Simulation summary

## amorphous In-Ga oxide (In:Ga = 3:1), In atom (with a share of the trapped electrons; neighbours O at 2.19, 2.20, 2.27, 2.42 and 2.44 Å; nearest metal In at 2.97 Å; 2.66 Å from the defect) at interstitial H (charge -1; as a hydroxyl; nearest metals In at 2.5 Å, In at 2.7 Å, In at 2.7 Å, In at 2.7 Å and In at 2.8 Å)
r2SCAN ΔSCF results
remark: not checked against measurements; a learned potential made the glass; it may ionize in a larger cell; metals trap two of the electrons, and in HSE06 such forms are almost never as stable as charge +1; without the cell's charged background, about 0.2 eV higher per unit of positive charge
In 3d binding energy relative to the average for indium in the defect-free film: -0.58 eV

## amorphous oxide with a metal composition of In:Ga:Zn = 2:3:1, O atom (bonded to 3 In at 2.09 to 2.16 Å), defect-free quenched configuration #1
r2SCAN with semicore states results
remark: such values missed their lab check; a learned potential made the glass
oxygen-17 quadrupolar coupling C_Q: 3.75 MHz

## H-covered AlN(0001)-2×2 with N adatoms, neutral Y atom on Al's site, 1.00 nm² supercell
rev-vdW-DF2//r2SCAN+rVV10 results
remark: r2SCAN+rVV10 missed its lab check
segregation energy from the fifth atomic layer to the top atomic layer (a covered site) (negative if favourable): -0.10 eV
segregation energy from the fifth atomic layer to the top atomic layer (a site that bears an adatom) (negative if favourable): -2.09 eV
segregation energy from the fifth atomic layer to the third atomic layer (negative if favourable): -1.76 eV

## gaseous BCl2(NEtMe)
PBE0-D3(BJ) results
B-Cl bond length (central atom to ligand): 1.769 Å
B-N bond length (central atom to ligand): 1.387 Å
intrinsic atomic orbital partial charge on the central boron: 0.21 e
Bader charge of the central B atom: 2.11 e

## La,Gd-codoped polar orthorhombic (Pca2_1) ZrO2 with La on 3.12% and Gd on 3.12% of the cation sites and compensating vacancies on 1.56% of the O sites, stress-free, Zr30LaGdO63 SQS supercell, one configuration
r2SCAN+rVV10 results
remark: not checked against measurements
VRH bulk modulus: 198 GPa
GH: 100 GPa

## amorphous oxide with a metal composition of In:Ga:Zn = 1:3:6, In atom (bonded to 6 O; 3.80 Å from the defect) at an O vacancy (charge 0; the missing O was bonded to 2 Ga and 1 Zn; nearest metals Ga at 1.3 Å, Ga at 1.3 Å, Zn at 3.0 Å, Zn at 3.0 Å and Zn at 3.5 Å)
HSE06 on r2SCAN geometries results
remark: such values missed their lab check, which had only other elements; a learned potential made the glass; includes a lasting rearrangement of the glass
¹¹⁵In quadrupolar coupling constant C_Q: -245 MHz

## the gas-phase reaction Hf(N(CH3)2)3Cp → Hf(N(CH3)2)2(CH3N)Cp + CH3
a collision-limit estimate on PBE0-D3(BJ) with Lindemann falloff results
remark: not checked against measurements
log10 of the upper limit to the rate constant in s⁻¹ at 300 °C in 100 Pa of N2: -10.1

## stack of α-In2Se3 (fourfold side down), α-In2Se3 (fourfold side up) and α-In2Se3 (fourfold side down) (bottom to top) in AbBcA CaBbC AbBcA stacking, sites labeled bottom to top, uppercase for anions and lowercase for cations
r2SCAN+rVV10 results
remark: not checked against measurements
lattice const. (fixed to the 1L value): 4.028 Å
magnitude of the electrostatic potential step across a lone α-In2Se3 layer on this lattice: 1.364 V
per-interface interlayer cohesive energy: 15.52 meV Å⁻²
electrostatic potential difference (vacuum above minus vacuum below): -1364.8 mV
2D polarization Pz (+z upward, normal to the layers): -12.084 pC/m

## bare m-HfO2(001) surface, C atom (in CH3; bonded to 3 H, and to Hf of the surface) of reacted AlMe3 (split into C2H6Al (on Hf and O) and CH3 (on Hf)), areal coverage of 0.95 per square nanometer
PBEsol ΔSCF on r2SCAN+rVV10 geometries results
remark: not checked against measurements; the surface is metastable, as it has a lower form; other products may be lower
C 1s XPS chemical shift vs. gas-phase Al(CH3)3 (its C bonded to 3 H and Al): -1.22 eV

## reaction Rh(acac)(CO)2* → Rh(CO)2* + acac* on Rh(111) precovered with 23.5 B per nm², 1.57 nm² cell, acac: acetylacetonate
harmonic transition-state theory on optB88-vdW//rev-vdW-DF2 results
remark: the same calculation in rev-vdW-DF2 missed its lab check on clean surfaces' barriers; the surface itself rearranges; the layer has a lower arrangement that the search missed; the saddle has no imaginary mode on a rigid slab; the search may have missed a lower arrangement of the layer; may be too fast, as any rise to the separated fragments isn't counted
log10 of the forward rate coefficient in s⁻¹ at 200 °C: -7.4
log10 of the forward rate coefficient in s⁻¹ at 300 °C: -3.9
log10 of the forward rate coefficient in s⁻¹ at 400 °C: -1.3

## NH3 adsorbed on Al-terminated Al3Ti(110)
RPBE//rev-vdW-DF2 results
remark: the same calculation in rev-vdW-DF2 missed its lab check on binding energies
adsorption Gibbs free energy ΔG_ads(T, p) at T = 200 °C and p = 10 Pa, harmonic approximation: 0.56 eV
adsorption Gibbs free energy ΔG_ads(T, p) at T = 300 °C and p = 10 Pa, harmonic approximation: 0.77 eV
adsorption Gibbs free energy ΔG_ads(T, p) at T = 400 °C and p = 10 Pa, harmonic approximation: 0.98 eV

## gaseous (cyclopentadienyl)trimethoxotitanium (TiCp(OMe)3), Ti atom (bonded to 3 O and 5 C), single molecule in vacuum
HSE06 ΔSCF on r2SCAN+rVV10 geometries results
remark: less sure for a transition metal in a compound
Ti 2p3/2 core-level shift with respect to Ti bound to 4 Cl atoms in gaseous TiCl4: -2.78 eV

## Si(001)-(2×1):Br, neutral Ge atom on Si's site, 2.36 nm² surface cell
rev-vdW-DF2//r2SCAN+rVV10 results
remark: r2SCAN+rVV10 missed its lab check
segregation energy from the ninth to the sixth atomic layer, negative if favourable: 0.00 eV

## conversion of SiH4* and F* into SiH3* and HF* over the silicon-terminated (10-11) facet of hexagonal MoSi2
rev-vdW-DF2 results
remark: this method missed its lab check
activation energy relative to the separately adsorbed reactants: 1.65 eV

## clean Cu(111) surface, surface Cu atom (bonded to 9 Cu, and to Mo of the adsorbate; 0.1 Å below the adsorbate-free surface's top heavy atom) beside the adsorbed product of the step MoOCl4 → MoOCl3* + Cl*, areal coverage of 1.14 per square nanometer
PBEsol ΔSCF on r2SCAN+rVV10 geometries results
remark: its lab check passed, but had no case like this; may be in another magnetic state; the product may have lower forms
Cu 2p3/2 core-level binding energy relative to EF (calibrated against one experimental peak): 932.97 eV
ΔEB(Cu 2p3/2) relative to the substrate line: 0.16 eV

## reaction dmap* → CH3N(CH3)CH2C(CH3)O* + H* on Ni/Si-terminated NiSi(111), dmap: 1-dimethylamino-2-propoxide
rev-vdW-DF2 results
remark: not checked against measurements
reaction energy for separately adsorbed reactants and products: -0.32 eV